DFT results

Ba2Sr4Te5S in P-1 was studied in GAM (remark: doubtful), where its electron effective mass equals 0.42 m_e.
Within r²SCAN, the (10-10) surface of SrMgGa4 in P6/mmm (11.8 Å film) is found to have a γ_surf of 0.81 J/m2.